{"compound": "As4 Br4 Cl2 F7 O1 Rb3", "space_group": "P1", "system": "(111)-oriented surface", "method": "r²SCAN", "remark": "perhaps lowered by a distortion", "surface energy per unit area [J/m2]": 0.14}
{"compound": "Ca1 In3 N4", "space_group": "P-43m", "system": "(331)-oriented surface", "method": "r²SCAN+rVV10", "surface energy per unit area [J/m2]": 1.20}
{"compound": "Cu1 Ta3", "space_group": "Pm-3n", "system": "(221)-oriented surface", "method": "r²SCAN", "surface energy per unit area [J/m2]": 2.44}
{"compound": "B1 F7 S1", "space_group": "I-4", "system": "(101)-oriented surface", "method": "r²SCAN+rVV10", "remark": "perhaps lowered by a distortion", "surface energy per unit area [J/m2]": 0.09}
{"compound": "F10 Mn2 O2 Rb6 Zr1", "space_group": "I4/mmm", "system": "(001)-oriented surface, a different cut", "method": "r²SCAN+U+rVV10", "surface energy per unit area [J/m2]": 0.27}
{"compound": "Er1 Ga3", "space_group": "Pm-3m", "system": "(221)-oriented surface", "method": "r²SCAN", "surface energy per unit area [J/m2]": 0.97}
{"compound": "Cs2 I1 N1 O3", "space_group": "Pnma", "system": "(011)-oriented surface", "method": "r²SCAN", "surface energy per unit area [J/m2]": 0.12}
{"compound": "Au2 O8 Pd5", "space_group": "Immm", "system": "(100)-oriented surface", "method": "r²SCAN", "surface energy per unit area [J/m2]": 0.13}
{"compound": "Cr1 O6 Te1 Y1", "space_group": "P-31c", "system": "(10-10)-oriented surface", "method": "r²SCAN+U", "surface energy per unit area [J/m2]": 1.49}
{"compound": "Br2 Cs1 Ga1 S1", "space_group": "P-1", "system": "(1-20)-oriented surface", "method": "r²SCAN", "surface energy per unit area [J/m2]": 0.08}
{"compound": "K2 P2 Pd1", "space_group": "Cmcm", "system": "(021)-oriented surface", "method": "r²SCAN+rVV10", "surface energy per unit area [J/m2]": 0.39}
{"compound": "O8 Pd6 Te1", "space_group": "Fm-3m", "system": "(111)-oriented surface", "method": "r²SCAN+rVV10", "surface energy per unit area [J/m2]": 1.12}
{"compound": "Fe1 O1 Pr1 S2", "space_group": "Pbcm", "system": "(011)-oriented surface", "method": "r²SCAN", "surface energy per unit area [J/m2]": 0.69}
{"compound": "LaBN2", "space_group": "P21", "system": "(110) surface", "method": "r²SCAN+rVV10", "surface energy per unit area [J/m2]": 1.26}
{"compound": "Po2 Te3", "space_group": "P3121", "system": "(01-11)-oriented surface", "method": "GGA-PBEsol", "surface energy per unit area [J/m2]": 0.26}
{"compound": "B4 Dy1 Ta1", "space_group": "P6/mmm", "system": "(10-12)-oriented surface", "method": "r²SCAN", "surface energy per unit area [J/m2]": 2.58}